Computed values

## Zn2GeSiN4 (No. 4)
r²SCAN results
heat of formation: -0.65 eV per atom